Calculated properties

α-AlF3(11-20), reaction Al(NH3)* + NH3(g) → Al(NH3)2* at a top Al atom (originally bonded to 5 F), 1.39 nm² cell by HSE06-D3(BJ)//r2SCAN+rVV10 (remark: not checked against measurements; a state may be metastable) -> energy of reaction for ligand uptake -1.37 eV
fluorinated α-Al2O3(0001), with 10.2 F per nm², reaction Al* + F* + HCl(g) → AlCl* + HF(g) at a top Al atom (originally bonded to 3 F and 3 O), in a rebuilt form of the surface, 1.37 nm² cell by ωB97M-V//r2SCAN+rVV10 (remark: not checked against measurements; the surface has many rebuilt forms, and lower ones may exist) -> energy of reaction for ligand uptake 0.00 eV
fluorinated m-ZrO2(-111) with 18.0 F/nm², reaction Zr(CH3COO)* + F* + CH3COOH(g) → Zr(CH3COO)2* + HF(g) at a top Zr atom (originally bonded to 6 F; already out on the surface, 6.4 Å from its lattice site), rebuilt surface, 1.33 nm² simulation cell by r2SCAN+rVV10 (remark: not checked against measurements; the surface has many rebuilt forms, and lower ones may exist; the surface is metastable, as it has a lower form) -> energy of reaction for ligand uptake -0.55 eV